[PBEsol] ilmenite-type lithium tantalate, neutral Ta vacancy defect, 40-atom supercell (remark: doubtful: the moment doesn't fit the electron count, so bands are partly filled on this k-mesh): total magnetization of the cell = 1.571 μB, largest atomic spin magnetic moment = 0.401 μB
[optB88-vdW] AgCo (P6̄m2, hexagonal), (112̄0) surface, 5.3 Å thin film (remark: doubtful: it includes the strain energy of another functional's geometry): specific surface energy = 1.47 J m⁻²
[PBE] MoNiSi4 (C2/m): atomic volume = 14.6 Å^3/atom
[WC] LaMnSi (P4/nmm, tetragonal), In replacing Si, x_In = 25%: average DOS within approximately ±0.4 eV of the Fermi level = 1.014 states/eV per atom, spin polarization near EF = -26.38 %, total magnetization of the cell = 7.776 μB, largest atomic spin magnetic moment = 2.097 μB
[PBE] chalcopyrite CuAlS2 (I-42d), (110) surface, 3.8 Å film: specific surface energy = 0.38 J m⁻²
[PBEsol] PtPdGe2 (P21/m): cell length a = 5.730 Å, unit-cell edge length b = 3.644 Å, length of lattice vector c = 6.122 Å, D_calc = 11.61 g/cm3, mean nearest-neighbor separation = 2.486 Å, interaxial angle β in the conventional cell = 90.13 degrees
[PET-OMat-S (machine-learned potential)] Ge9Si5 (Cm), neutral Ge-on-Si antisite (site 2 of 5), 42-atom cell, Ge-rich: formation enthalpy = 0.04 eV
[rSCAN] GePt₂Si (Pmn2₁, orthorhombic), (1 0 0) surface, 7.3 Å thin film (remark: doubtful: it includes the strain energy of another functional's geometry): specific surface energy = 1.37 J m⁻²